Calculated properties

| Compound | Space group | Case | Theory | Remark | Result |
|---|---|---|---|---|---|
| SrYIr₄ | No. 216 | Na dopant on a Sr site, 1 in 4 | r²SCAN | - | ΔE_sub 0.65 eV |
| BaEuH₂Cl₂ | No. 74 | - | vdW-DF2 | - | V/N 22.4 Å3/atom |
| Mg₃LuSc₂N₃O₃ | No. 12 | - | HISS | - | longitudinal wave speed c_L in a polycrystal 8.465 km s⁻¹; shear sound speed (polycrystalline) 5.230 km s⁻¹; Debye temperature Θ_D from the average sound velocity 774.4 K |
| Co₄Pt | No. 87 | (110) slab, 4.0 Å film | HSE06 | - | vacuum work function 4.01 eV |
| Pb5CdS6 | P-3m1 | - | PET-MAD-S 1.6 (machine-learned potential) | - | V/N 25.6 Å3/atom |
| Pt₂NiSi₄ | No. 166 | (112̄0) slab, 3.8 Å film | HSE06 | - | vacuum work function 5.01 eV |
| Na₂YTlBr₆ | No. 146 | - | PBE0 | - | calculated width of the largest electronic gap close to E_F 5.764 eV; calculated E_LUMO − E_HOMO 5.764 eV |
| BaCuN | No. 131 | Cs dopant on a Ba site, 1 in 8 | r²SCAN | - | calculated E_LUMO − E_HOMO 0.000 eV |
| Mg2RhIn3 | Pmma | neutral Mg-on-Rh antisite, 24-atom cell, from the pure elements | TM | doubtful: it includes the strain energy of another functional's geometry | defect formation enthalpy ΔH_f 1.96 eV |
| CaB₁₂Sn | No. 225 | Al dopant on a B site, 1 in 48 | r²SCAN | - | lattice parameter along the a axis 8.411 Å; average distance from the dopant site to its 5 nearest neighbors 2.060 Å; volumetric strain based on volume per atom 2.830 % |
| Ca₂Rh₆B | No. 225 | neutral Rh-on-Ca antisite defect, 36-atom cell, from the pure elements | PET-OMAD-S (machine-learned potential) | - | defect formation enthalpy ΔH_f 1.36 eV |
| ordered CdSe₀.₈Te₀.₂ | No. 82 | neutral Se vacancy, 30-atom cell | r²SCAN | - | avg. 1NN radial relaxation around the defect (+ outward, − inward) -0.314 Å; maximum atomic displacement in the host lattice 0.704 Å |
| La2IrAg | R-3m | (11-20) surface, 6.3 Å film | SG4 | - | vacuum work function 2.95 eV |
| Mg4AgIn5 | P4/mmm | neutral Mg vacancy (site 1 of 2), 40-atom cell, from the pure elements | PET-OMat-S (machine-learned potential) | doubtful: it relaxed to a cell whose proportions differ from the given one's by over 8% | defect formation enthalpy ΔH_f 0.42 eV |
| In₂Ga₄Te₅Se | - | neutral Ga-on-In antisite defect (next to 1 Ga, 2 Se and 1 Te) in a sheet, 36-atom cell, from the pure elements | LDA | doubtful: it includes the strain energy of another functional's geometry | defect formation enthalpy ΔH_f -0.07 eV |
| lithium cyanamide (Li₂CN₂) | No. 139 | (100) slab, 3.7 Å film | PBEsol | - | surface energy per unit area 0.37 J/m² |
| CdSn₂Te₃ | No. 139 | (100) slab, 8.8 Å film | r²SCAN | - | surface energy per unit area 0.17 J/m² |
| Sc₃RuCoGa₄ | No. 143 | neutral Sc vacancy, 27-atom cell, from the pure elements | PBEsol | - | defect formation enthalpy ΔH_f 3.31 eV |
| Cs₂NaVO₄ | No. 11 | (010) slab, 6.1 Å film | PET-OMAD-S (machine-learned potential) | - | surface energy per unit area 0.26 J/m² |
| TiVRhGa | No. 216 | (110) slab, 8.6 Å film | r²SCAN | - | DOS near E_F (about ±0.2 eV) 0.375 states/eV per atom; spin polarization near the Fermi level 64.95 %; maximum spin magnetic moment on a single atom 2.428 Bohr magnetons |
| Ti₈PbSi₃N₄ | No. 166 | - | PBEsol | doubtful: the cell and its end members may not have kept one structure | E_mix (ref. Ti₂PbN and Ti₂SiN, both R3̄m) 33.78 meV atom⁻¹ |
| Si₂CSn | No. 10 | - | PET-OMat-S (machine-learned potential) | - | formation enthalpy 0.41 eV per atom |
| Bi₄Ta₂O₁₁ | No. 2 | Hf dopant on a Ta site (site 1 of 2), 1 in 4 | r²SCAN | doubtful: two programs disagree under PBEsol | ΔE_sub 0.41 eV |
| KGaH₂ | No. 63 | (001) slab, 9.0 Å film | HISS | - | calculated band gap 0.84 eV |
| La₅CS₄ | No. 87 | - | MACE-MPA-0 (machine-learned potential) | - | elastic stiffness constant C44 27.34 GPa; Poisson's ratio (Hill) 0.277; longitudinal wave speed c_L in a polycrystal 4.740 km s⁻¹; shear sound speed (polycrystalline) 2.632 km s⁻¹; Debye temperature Θ_D from the average sound velocity 299.8 K |
| Cu3AgZn2Si2S8 | C2 | - | PET-MAD-S 1.6+D3(BJ) (machine-learned potential) | - | G_H 27.08 GPa; E_Hill 72.98 GPa; highest Γ-point phonon frequency of the simulation cell 500.1 cm⁻¹; E_mix (ref. Cu₂ZnSiS₄ and Ag₂ZnSiS₄, both I4̄) 17.91 meV atom⁻¹; Poisson's ratio (Hill) 0.348; longitudinal wave speed c_L in a polycrystal 5.249 km s⁻¹ |
| cadmium diarsenide (CdAs₂) | No. 14 | (100) slab, 9.6 Å film | r²SCAN | - | surface energy per unit area 0.34 J/m² |
| ordered Cu₂SiTe₀.₅Se₂.₅ | No. 1 | - | revPBE0 | - | calculated band gap 1.99 eV |
| Hf2Au2In | P42/mnm | Tl substituting for In, 1 in 8 | PET-OMat-S (machine-learned potential) | - | ΔE_sub 0.69 eV |
| Mg2CdHgTe3Se | P1 | - | PET-OMAD-S (machine-learned potential) | - | formation enthalpy -0.59 eV per atom |
| Sn2CdS3 | I4/mmm | - | LDA | - | V/N 22.1 Å3/atom |
| RuNiGeSi | No. 4 | - | PET-OMat-S (machine-learned potential) | - | formation enthalpy -0.39 eV per atom |